Computed values

formula, symmetry, case, theory, binding energy Eb of one inserted O atom [eV], change in cell volume induced by one extra oxygen atom [Å3], Δμ_tot of the cell upon incorporation of a single O atom [μB]
CrN2 (chromium dinitride), P63/mmc, oxygen in an interstitial position, DFT (r2SCAN), -4.89, 13.9, 0.00